harmonic transition-state theory on rev-vdW-DF2 run on H loss from SiHN(C(CH3)(NCH(CH3)2))(CH(CH3)2)* to give SiN(C(CH3)(NCH(CH3)2))(CH(CH3)2)* and H* on Ni-terminated δ-Ni2Si(100) (cell with b < a < c) (remark: this method missed its lab check on barriers; the surface itself rearranges) finished: log10 of the forward rate constant in s⁻¹ (200 °C) = 13.0, log10 of the forward rate constant in s⁻¹ (300 °C) = 13.1, log10 of the forward rate constant in s⁻¹ (400 °C) = 13.1, log10 of the backward rate constant in s⁻¹ (300 °C, per site at unit coverages) = 11.2
DFT-LDA run on (Zn, Ti)-codoped w-GaN with Zn on 4.17% and Ti on 4.17% of cation sites, zero pressure, one Ga44Zn2Ti2N48 SQS, single-domain state (remark: not checked against measurements) finished: piezoelectric constant e33 = 0.84 C/m², piezoelectric constant e31 = -0.45 C/m², piezoelectric constant e15 = -0.30 C/m², piezoelectric constant e31,f of a clamped film = -0.68 C/m²
transition-state theory on rev-vdW-DF2//r²SCAN+rVV10 run on amorphous HfO2 with 6.7 OH per nm², H2O adsorbed on a full inhibitor layer of hexanethiol (bound by HexSH + OH* → C6H13S* + H2O; 4.2 per nm²), 1.19 nm² cell, gas at 10 Pa (remark: r2SCAN+rVV10 missed its lab check on layers' densities and losses; one patch of a glass that a learned potential made) finished: log10 of the equilibrium fractional coverage by the intact molecule, ignoring reactions (250 °C) = -6.8
optB88-vdW//rev-vdW-DF2 run on the reaction H2O* → OH* + H* on Al/Ni-terminated NiAl(110) precovered with 10.7 O per nm², 0.94 nm² cell (remark: the same calculation in rev-vdW-DF2 missed its lab check on clean surfaces' barriers; the barrier may be too high, as the path starts above the reactants' lowest state; the surface itself rearranges) finished: energy of the transition state less that on the clean surface, both relative to the gas = -0.09 eV
r²SCAN+rVV10 run on bare (110) face of tungsten, reaction Mo(NMe2)4 → C8H23MoN4* + H* (by C-H scission; Mo(NMe2)4 = tetrakis(dimethylamido)molybdenum) at a full inhibitor layer of aniline (bound by aniline → C6H6N* + ½ H2; 2.0 per nm²), A = 1.48 nm² per cell (remark: an unconfirmed saddle) finished: reacting C-H distance at the transition state = 1.47 Å, reacting H-W distance at the transition state = 1.83 Å, reacting C-W distance at the transition state = 2.51 Å
DFT (r2SCAN) run on amorphous indium gallium zinc oxide with an atomic ratio of In:Ga:Zn = 1:3:2, O atom (bonded to 1 In, 2 Ga and 1 Zn; 3.75 Å from the defect) at an O vacancy holding one H (charge -1; as H on metal; the missing O was bonded to 2 In, 1 Ga and 1 Zn; nearest metals In at 2.0 Å, In at 2.2 Å, Ga at 2.2 Å, Zn at 2.3 Å and Ga at 3.5 Å) (remark: not checked against measurements; a learned potential made the glass; metals trap two of the electrons, and in HSE06 such forms are almost never as stable as charge +1; without the cell's charged background, about 0.2 eV higher per unit of positive charge; with the core hole its sign may differ) finished: initial-state O 1s binding-energy shift (relative to its element's mean in the defect-free film) = 0.09 eV, initial-state O 1s binding-energy shift (relative to the same atom without the defect) = -0.13 eV
optB88-vdW//rev-vdW-DF2 run on MoCl2* → MoCl* + Cl* on Mo(321) (remark: the same calculation in rev-vdW-DF2 missed its lab check) finished: activation barrier from the adsorbed reactant = 0.17 eV
rev-vdW-DF2 run on crystalline W(C6H6)2, molecular crystal, space group Pa-3, 4 formula units per primitive cell, hypothetical packing copied from the Cr analogue (remark: this method missed its lab check on differences between like compounds; probably too high, as the crystal has no thermal expansion or disorder; the crystal wasn't fully relaxed) finished: sublimation entropy at 298 K and 1 bar = 176 J/(mol K)
HSE06 on r²SCAN geometries run on a-In2O3, In atom (bonded to 6 O at 2.05 to 2.31 Å), quenched structure 4, no defects (remark: such values missed their lab check, which had only other elements; a learned potential made the glass) finished: quadrupole coupling C_Q of ¹¹⁵In = -180 MHz
r²SCAN+rVV10 run on stack of α-In2Se3 (fourfold side up), α-In2Se3 (fourfold side down) and α-In2Se3 (fourfold side down) (bottom to top) in AcBbA BaAcB AbBcA stacking, site order: bottom to top, uppercase = anion (remark: not checked against measurements; rough, as the gap is nearly or fully closed) finished: interlayer binding energy (per interface) = 15.51 meV/Å², electrostatic potential step (vacuum above minus below) = -853.9 mV, out-of-plane 2D polarization (positive upward) = -7.561 pC/m
DFT (r2SCAN) run on amorphous InGaZnO4 (cooled at 270 K/ps), In atom (bonded to 5 O; to 6 O without the defect; 2.41 Å from the defect) at an O vacancy holding one H (charge +1; as H on metal; the missing O was bonded to 1 In and 3 Zn; nearest metals Zn at 1.9 Å, Zn at 1.9 Å, Zn at 2.3 Å, In at 2.4 Å and Ga at 3.6 Å) (remark: not checked against measurements; a learned potential made the glass; without the cell's charged background, about 0.2 eV higher per unit of positive charge; with the core hole its sign may differ) finished: initial-state In 1s binding-energy shift (relative to its element's mean in the defect-free film) = 0.57 eV, initial-state In 1s binding-energy shift (relative to the same atom without the defect) = 0.47 eV
harmonic transition-state theory on rev-vdW-DF2 run on the reaction Ta(CH3)2NCl2* → Ta(CH3)2Cl2* + N* on N-terminated ε-TaN(10-11) (remark: this method missed its lab check on barriers; a lower path, on which other bonds change too, may exist; the barrier may be too low, as DFT didn't follow the whole path) finished: log10 of the forward rate constant in s⁻¹ (200 °C) = -3.1, log10 of the forward rate constant in s⁻¹ (300 °C) = -0.3, log10 of the forward rate constant in s⁻¹ (400 °C) = 1.7, log10 of the backward rate constant in s⁻¹ (300 °C, per site at unit coverages) = 3.4
DFT (r2SCAN) run on amorphous indium gallium zinc oxide with an atomic ratio of In:Ga:Zn = 5:1:3, O atom (bonded to 2 In and 1 Ga; 1.72 Å from the defect) at interstitial H (charge -1; as a hydroxyl; nearest metals Zn at 2.4 Å, In at 2.5 Å, In at 2.6 Å, In at 2.9 Å and In at 3.1 Å) (remark: not checked against measurements; a learned potential made the glass; it may ionize in a larger cell; metals trap two of the electrons, and in HSE06 such forms are almost never as stable as charge +1; includes a lasting rearrangement of the glass; without the cell's charged background, about 0.2 eV higher per unit of positive charge; with the core hole its sign may differ) finished: initial-state O 1s binding-energy shift (relative to its element's mean in the defect-free film) = 0.31 eV, initial-state O 1s binding-energy shift (relative to the same atom without the defect) = 0.47 eV
hybrid DFT (HSE06) run on wurtzite GaN (P63mc, #186), nitrogen–gallium divacancy (VN–VGa), lowest-energy structure taken separately for each charge (remark: not checked against measurements) finished: transition level above the valence band top at a hydrostatic volume change of -1.5% (0/-1) = 1.225 eV, transition level above the valence band top at a hydrostatic volume change of +1.5% (0/-1) = 1.590 eV, transition level above the valence band top at -2% biaxial strain in the (001) plane (0/-1) = 0.983 eV, transition level above the valence band top at +2% biaxial strain in the (001) plane (0/-1) = 1.684 eV, transition level above the valence band top at -1% strain under uniaxial stress along [100] in the most favourable orientation (0/-1) = 1.266 eV, transition level above the valence band top at +1% strain under uniaxial stress along [100] in the most favourable orientation (0/-1) = 1.448 eV
PBEsol (partly with r²SCAN force constants) + T-matrix and Boltzmann transport run on zincblende GaP (F-43m, #216), hafnium replacing gallium (HfGa), 1E20 defects/cc, defect charge +1, free-carrier scattering off (remark: the same calculation in r2SCAN missed its lab check on dopants that give free carriers; the defect's scattering is probably a little low; from a small supercell, whose images affect the defect strongly) finished: reduction of the lattice thermal conductivity at 300 K = 71 %, added thermal resistivity at 300 K = 25 m K/kW
LDA on r²SCAN+rVV10 geometries run on (Sc_Ga, O_N) defect pair at the 180° domain wall parallel to (21-30) in hexagonal wurtzite GaN, IDB*-type boundary kinked every 2½ cells, advancing by displacement of its kinks, defect in the +1 charge state occupying (0.333, 0.667, 0) and (0.333, 0.667, -0.5) of the non-polar parent structure's cell, 87 Å² of wall per defect (remark: not checked against measurements; uncorrected for its images' field, which can attract the wall) finished: binding energy to the wall (positive if they attract) = 0.108 eV, size of its energy difference between the two domains = 0.307 eV
optB88-vdW//rev-vdW-DF2 run on elementary step CH2C(CH2)CHO* + O* → CH2C(CH2)CO* + OH* on Ru(10-11) (remark: the same calculation in rev-vdW-DF2 missed its lab check) finished: activation barrier from the separately adsorbed reactants = 1.43 eV
HSE06 on r²SCAN geometries run on amorphous indium gallium zinc oxide with an atomic ratio of In:Ga:Zn = 3:1:2, In atom (bonded to 5 O at 2.04 to 2.27 Å), quenched structure 2, no defects (remark: such values missed their lab check, which had only other elements; a learned potential made the glass; the sign means little, as η is near 1) finished: quadrupole coupling C_Q of ¹¹⁵In = 178 MHz
r²SCAN+rVV10 run on a single F adatom on Cu(111) (remark: not checked against measurements) finished: adsorption energy from the free atom (negative if bound) = -3.974 eV
ωB97M-V/SMD//B3LYP-D4 with no outer waters run on aqueous [Fe(C2H8N2)(OH)(H2O)3]²⁺, octahedral, sextet, ligand bound by 2 amine N; ligand, in any protonation state: ethylenediamine finished: Wiberg bond order from Fe to the ligand's amine N = 0.29, Wiberg bond order from Fe to hydroxide = 0.66, lowest Wiberg bond order from Fe to water = 0.15, highest Wiberg bond order from Fe to water = 0.20
DFT (r2SCAN) run on β-Ga2O3 (C2/m) with Hf on 4.17% of the Ga sites (1.6×10²¹ cm⁻³), periodic array of neutral dopants, site beside 6 O, at the undoped r2SCAN lattice, a competing form, moved to the site beside 4 O, site symmetry m (remark: not checked against measurements) finished: energy relative to the preferred form with site symmetry m = 0.94 eV, mean nearest-neighbor distance of Hf = 1.933 Å, shortest nearest-neighbor distance of Hf = 1.923 Å, longest nearest-neighbor distance of Hf = 1.954 Å, displacement of Hf from the lattice site = 0.14 Å
B2GP-PLYP-D3(BJ)//ωB97X-D3(BJ) run on the gas-phase dissociative ionization e⁻ + Si(CH2SiMe3)Cl3 → Si(CH2SiMe3)Cl2 + Cl⁺ + 2 e⁻ (remark: not checked against measurements) finished: thermochemical threshold energy at 0 K = 17.59 eV
DFT (r2SCAN) run on cubic NaCl (Fm-3m, #225) finished: Bader charge of Na (on the site beside 6 Cl) = 0.88 e, Bader charge of Cl (on the site beside 6 Na) = -0.88 e
HISS run on H interstitial near the interfaces of ZrO2 on SiO2 on Si(001), interface 1 (upper (001) face of Si, against SiO2), 6.5 Å deep in Si, 2 bonded Si neighbours when charged +1, 1 when charged -1 (remark: one site in one model; its depth differs with its charge; the same calculation in HSE06 missed its lab check) finished: effective correlation energy U (charge 0) = -0.20 eV